First-principles data

At the hybrid DFT (HSE06) level, monoclinic Cs3KAu2P2 in Pm (in the Cs3KAg2P2 lattice) shows a calculated band gap of 1.36 eV.